DFT results

AlGaSb₂ (space group P-4m2, tetragonal) by PBE+D4 -> volume 29 Å³/atom